Computed values

1. β-Si₃N₄(0001) with mixed OH/NH termination (6.0 and 6.0 groups per nm², respectively), reaction O-H* + RuCp2 → O-Ru(C5H5)* + CpH (RuCp2 = bis(cyclopentadienyl)ruthenium), 1.50 nm² supercell: r²SCAN+rVV10 (remark: this method missed its lab check on barriers; the slab has a lower form) activation barrier (from the adsorbed state) 1.85 eV, transition-state energy (relative to the separated reactants) 1.16 eV